Simulation summary

- Nb (Im-3m), in shear on (112) along [11-1], other stresses relaxed: RPBE (remark: the same calculation in r2SCAN missed its lab check; in r2SCAN an instability sets in before the peak) ideal shear strength (first peak of the true stress) 13.2 GPa
- near-interface H interstitial in the o-Hf0.5Zr0.5O2(100)/a-Al2O3 stack, interface 2, 0.2 Å deep in orthorhombic Hf0.5Zr0.5O2, binds 1 O when in charge state +1 and 1 Al when in charge state -1: r²SCAN (remark: one site in one model; a metastable level in HSE06; the H stays a proton, with its electrons on the stack's own atoms; the same calculation in HSE06 missed its lab check) transition level above valence band of orthorhombic Hf0.5Zr0.5O2 (+1/0) 4.20 eV
- OH-terminated 4H-SiC(0001), one OH per outermost Si atom, ordered monolayer of the silanetriol C4H12O3Si (O-H* + R-Si(OH)3 → O-Si(OH)2R* + H2O, R = butyl), 2-molecule cell, 3.49 molecules/nm²: rev-vdW-DF2 (remark: not checked against measurements; on the hexagonally stacked one of this polytype's two terraces; the silanes aren't cross-linked) reaction energy per molecule (from the uncoated surface and the gas, negative if favourable) -0.69 eV, reaction energy per area (from the uncoated surface and the gas, negative if favourable) -2.4 eV/nm²
- clean (110) surface of In0.5Ga0.5As, recoil ejection of In from the surface, individual trajectory of indium recoiling perpendicularly outward from 0.71 Å below the slab's highest atom, initial kinetic energy 6.059 eV, 3 In–As bonds to the surface, 0 K, 1.46 nm² cell: r2SCAN molecular dynamics rise of the In (at 16.68 fs) 0.52 Å, rise of the In (at 35.16 fs) 1.06 Å, rise of the In (at 52.34 fs) 1.50 Å, rise of the In (at 74.9 fs) 2.04 Å, rise of the In (at 98.77 fs) 2.57 Å, rise of the In (at 119.97 fs) 3.02 Å
- CH3OH* → CH3* + OH* elementary step on iridium (111) with 1.9 acac ligands per square nanometre, 1.61 nm² cell, acac: acetylacetonate: rev-vdW-DF2 (remark: this method missed its lab check on clean surfaces' barriers; the barrier may be too high, as the path starts above the reactants' lowest state; only an estimate, as no saddle converged) activation barrier from the adsorbed reactant 2.05 eV, reverse activation barrier from the separately adsorbed products 2.16 eV, energy of the transition state relative to the gas-phase reactant 1.24 eV
- elementary step Al(CH3)3* → Al(CH3)2* + CH3* over the Al termination of Al3Ti(110) in the presence of preadsorbed fluorine (15.0 atoms/nm²), lateral cell area: 1.4 nm²: RPBE//rev-vdW-DF2 (remark: the surface itself rearranges; the layer rearranges into a lower form than its reference; the layer has a lower arrangement that the search missed; the saddle has no imaginary mode on a rigid slab; may include a further rebuilding of the surface; the saddle is mainly another motion than the bond's breaking) reverse activation barrier from the separately adsorbed products 2.40 eV
- intermediate in the aqueous cleavage of the Si-H bond of Si(OSiH3)2(SiH3)-H (a cluster model of silicon's native oxide) by water (helped by H3PO4), 3 further explicit waters, etchant at 1 mol/L, associative path; at this point: adduct: B3LYP-D4/C-PCM Si-H distance (bond to the leaving group) 1.494 Å
- SnS-type Pb2STe monolayer, PbS side up and PbTe side down, uniform polarization switching, lattice not relaxed along the path: r2SCAN+rVV10 (remark: not checked against measurements) switching barrier 39.29 meV per 4-atom cell
- β-Si3N4(0001) with 6.0 NH2 and 6.0 NH per nm², band of the C-N stretch of N bonded to C and Mo (mixed with the Mo-N stretch of N bonded to C and Mo; the higher in wavenumber of 2 such; one mode per cell) at the reacting site after the step N-H* + Mo(NtBu)2(NMe2)2 → N-Mo(NtBu)2(NMe2)* + HNMe2, 1.5 nm² cell: GGA-PBEsol (remark: such values missed their lab check in r2SCAN+rVV10; the product may have lower forms) harmonic wavenumber 1266 cm-1
- vapor-phase conversion of PtF6 to Pt(CH3N(CH3)NH)F5 by protonolysis with (CH3)2NNH2 (byproduct HF): transition-state theory with Eckart tunneling on ωB97M-V//ωB97X-D3(BJ) (remark: this method missed its lab check on rates; in ωB97M-V at 300 °C it's limited by collisions, so only an upper bound; one step's saddle wasn't found in DFT; needs a change of spin, so may be far slower; overstated, as the saddle lies below the reactants; a path in another spin may be far faster; strong spin-orbit coupling is left out) log10 of the reaction probability per collision (100 °C, singlet path, high-pressure limit) 0.0, log10 of the reaction probability per collision (200 °C, singlet path, high-pressure limit) 0.0, log10 of the reaction probability per collision (300 °C, singlet path, high-pressure limit) 0.0, log10 of the reaction probability per collision (400 °C, singlet path, high-pressure limit) 0.0
- SiBr3I/C54-TiSi2(131) (Si/Ti-terminated, axis convention a < b < c): optB88-vdW//rev-vdW-DF2 (remark: the same calculation in rev-vdW-DF2 missed its lab check on binding energies; an adsorbate has partly split; some starts fell apart, so it may be short-lived) harmonic free energy of adsorption at 10 Pa (200 °C) -1.29 eV, harmonic free energy of adsorption at 10 Pa (300 °C) -1.03 eV, harmonic free energy of adsorption at 10 Pa (400 °C) -0.78 eV
- zinc-blende CdTe (F-43m), Cl on Te's site next to a vacancy of Cd, in its lowest form at each charge: DD-r2SCAN (remark: not checked against measurements) lowest principal value of the elastic dipole (positive if it expands the crystal) (charge +1, Fermi level at the valence band top) -5.5 eV, middle principal value of the elastic dipole (positive if it expands the crystal) (charge +1, Fermi level at the valence band top) -0.6 eV, highest principal value of the elastic dipole (positive if it expands the crystal) (charge +1, Fermi level at the valence band top) 0.7 eV
- (CH3)2NNH2 adsorbed on Ru(0001) precovered with 5.9 Cl per nm², 1.02 nm² cell: rev-vdW-DF2 (remark: this method missed its lab check on clean surfaces) adsorption energy (negative if bound) -1.41 eV, change in adsorption energy from the clean surface (positive if weaker) 0.39 eV
- a 4-atom Sn cluster on monolayer 1T-SnS2, lowest form found, unreacted with the surface: GGA-PBEsol (remark: the same calculation in r2SCAN+rVV10 missed its lab check; the program warned about an electronic state) binding energy per atom against free atoms (positive if bound) 3.03 eV
- bare rutile SnO2(110), ordered monolayer of the phosphonic acid C11H23O3P (R-PO(OH)2 → RPO3H* + H*, R = undec-10-enyl, H* on a surface anion): BEEF-vdW on rev-vdW-DF2 geometries (remark: this kind of calculation missed its lab check; sensitive to the slab's thickness; at one density or more, not every molecule is bonded to the surface; at one density or more, protons moved, so the layer isn't quite the equation's product; at one density or more, a proton has passed between the heads, so the equation gives their average form) packing density with the lowest energy per molecule (out of 2.33, 3.11 and 4.66) 2.33 molecules/nm²
- subsurface S interstitial in RuAl(110) (Al/Ru termination), S in its lowest-energy position at depths up to 2.15 Å, 1.3 atoms nm⁻²: rev-vdW-DF2 (remark: metastable, as a structure with a displaced host atom lies over 1 eV lower) height of S above the clean surface's top atoms -2.13 Å, distance from S to the nearest Al 2.09 Å, distance from S to the nearest Ru 2.22 Å, Bader charge of S -1.17 e
- alpha-quartz GeO2 (P3121), N on O's site next to interstitial H, charge +1, C1 symmetry, local vibrational mode: the 3rd highest of 3, an asymmetric Ge-N-Ge stretch, in a phonon gap: PBEsol at r2SCAN's lattice (remark: its lab check passed, but had no case like this) harmonic wavenumber 683 cm-1
- HF2⁻-induced Ge–O bond breaking in the oxidized-SiGe model compound Ge(OH)3-OSiH3 in water, cluster-continuum, 1 added explicit waters, etchant at 1 M, addition–elimination via an adduct: LC-ωPBE-D3(BJ)/SMD//B3LYP-D4 (remark: this method missed its lab check; with so few waters the separated reactants lie too high, so the etchant seems too reactive) Gibbs energy of the reactant complex relative to the separated reactants (25 °C) 16.7 kJ/mol, Gibbs energy of the first transition state relative to the separated reactants (Ge-F forms, 25 °C) 26.5 kJ/mol, Gibbs energy of the intermediate relative to the separated reactants (adduct, 25 °C) 14.1 kJ/mol, Gibbs energy of the second transition state relative to the separated reactants (Ge-O breaks and H transfer, 25 °C) 31.9 kJ/mol, Gibbs energy of the product complex relative to the separated reactants (25 °C) 1.8 kJ/mol
- a-Ga-Zn-O (cation ratio Ga:Zn = 1:2), Zn atom (neighbours O at 1.97, 2.02, 2.03 and 2.10 Å; nearest metal Ga at 2.86 Å; 3.79 Å from the defect) at an O vacancy (charge +2; the missing O was bonded to 1 Ga and 3 Zn; nearest metals Ga at 2.1 Å, Zn at 2.4 Å, Zn at 2.4 Å, Zn at 2.6 Å and Zn at 3.3 Å): HSE06 ΔSCF on r2SCAN geometries (remark: not checked against measurements; a learned potential made the glass; includes a lasting rearrangement of the glass; without the cell's charged background, about 0.2 eV higher per unit of positive charge) core-level Zn 2p binding-energy shift (relative to its element's mean in the defect-free film) 0.32 eV
- α-quartz SiO2, Zr-vacancy pair (Zr_{Si}–V_{O}), overall spin moment 0 μB when the defect charge is +2, 1 μB when it is +1, metastable arrangement when it is +1: DD-r2SCAN (remark: it has rearranged away from the named sites; one charge is never the lowest (negative U); an unsure charge correction) mass-weighted displacement ΔQ between the charge states (+2/+1) 17.79 amu^½ Å, largest displacement of an atom between the charge states (+2/+1) 1.77 Å
- β-Ga2O3, Ca-vacancy pair (Ca_{Ga}–V_{O}), Ga site: 4-fold O coordination, mean distance 1.84 Å, O site: 3-fold Ga coordination, mean distance 1.91 Å, net moment 1 μB (q = +2) and 0 μB (q = +1), metastable geometry for q = +1: HISS (remark: such values missed their lab check) vertical emission energy if radiative (electron capture at charge +2) 2.70 eV
- gas-phase ligand exchange Al(CH3)2Cl + Si(CH3)3(N(CH3)2) → Al(N(CH3)2)(CH3)Cl + Si(CH3)4: CCSD(T)//ωB97X-D3(BJ) (remark: not checked against measurements) reaction enthalpy at 298 K -38.2 kJ/mol
- a shorted capacitor of wurtzite Al0.67Sc0.33N (0001) between Mo(110) electrodes, 8 cation planes thick, ordered alloy with zigzag chains of the rarer cation, bcc Mo strained to fit the film, abrupt single-domain model, with Al in place of all the outermost cations at its top interface, polarized toward the top interface: PBEsol on r2SCAN+rVV10 geometries (remark: not checked against measurements) out-of-plane electric field in the film (negative if it opposes the polarization) 2.2 MV/cm
- Co (P6_3/mmc, No. 194), unsupported 3.96-nm-thick nanosheet with (0001) faces, made, 20-layer slab at 300 K, current in the [1-100] direction: r2SCAN on rescaled PBEsol geometries (remark: not checked against measurements) ballistic conductance per width 52.0 G₀/nm, ballistic conductance per cross-sectional area 1.01 ×10¹⁵ S/m², ratio to the bulk's ballistic conductance per area 0.980, ratio to the bulk's conductivity (at the same constant relaxation time) 1.01, share of the ballistic conductance in the majority spin channel 51 %